DFT results

r2SCAN gives Ca<sub>2</sub>Au<sub>2</sub>Bi (No. 65) a net magnetic moment of 0.00 μB per atom.